{"formula": "(010)-oriented monoclinic PdTiSi2 surface", "sg": "P21/m", "case": "7.1 Å thick film", "xc": "PBE", "workfunction [eV]": 4.52}
{"formula": "Pd2Co3NiO6", "sg": "C2/m", "case": "(100) surface, 21.4 Å film", "xc": "PBE", "workfunction [eV]": 5.02}
{"formula": "(110)-oriented orthorhombic NbTiSi4 surface", "sg": "F222", "case": "6.3 Å thick film", "xc": "LDA", "workfunction [eV]": 4.40}
{"formula": "(001)-oriented B20 CoGe surface", "case": "11.6 Å thick film", "xc": "PBEsol", "workfunction [eV]": 4.60}
{"formula": "CuAg2", "case": "slab cut parallel to the (0001) plane, roughly 13 Å in thickness, a {111} face of the cubic parent, outermost silver substituted with magnesium", "xc": "PBEsol", "remark": "doubtful: the k-mesh, or the interpolation on it, may be too coarse", "workfunction [eV]": 4.06}
{"formula": "(100)-oriented orthorhombic TiZrSi2 surface", "sg": "Pmn21", "case": "5.6 Å thick film", "xc": "r2SCAN", "workfunction [eV]": 3.87}
{"formula": "(10-10)-oriented trigonal Ta2HfC3 surface", "sg": "P-3m1", "case": "11.0 Å thick film", "xc": "PBEsol", "workfunction [eV]": 4.49}
{"formula": "TiNiSi2", "sg": "Pmn21", "case": "(100) surface, 3.8 Å film", "xc": "LDA", "workfunction [eV]": 4.69}
{"formula": "(100)-oriented tetragonal Cu2YGe2 surface", "sg": "I4/mmm", "case": "8.0 Å thick film", "xc": "PBEsol", "workfunction [eV]": 4.25}
{"formula": "NiMo", "case": "slab cut parallel to the (101) plane, thickness ≈ 11 Å, indexed as {111} in the underlying cubic cell", "xc": "PBE", "workfunction [eV]": 4.88}
{"formula": "(11-20)-oriented rhombohedral AlZn surface", "sg": "R-3m", "case": "5.7 Å thick film", "xc": "PBE+D3", "workfunction [eV]": 4.29}
{"formula": "Pt2SSe2Te", "case": "Ga-for-Pt substitution (Ga_Pt) (next to 3 Se and 3 Te) in a sheet, 1 in every 8 substituted", "xc": "PBE+D3(BJ)", "remark": "doubtful", "workfunction [eV]": 5.23}